{"formula": "kesterite SnZnCu2S4", "case": "Pt replacing Zn (Pt_Zn), 1-in-4 replacement", "xc": "DFT-r2SCAN", "remark": "doubtful: the moment doesn't fit the electron count, so bands are partly filled on this k-mesh", "calculated E_gap (HOMO-LUMO) [eV]": 0.000}
{"formula": "Sb2SSeTe", "sg": "P1", "xc": "BEEF-vdW", "calculated E_gap (HOMO-LUMO) [eV]": 0.189}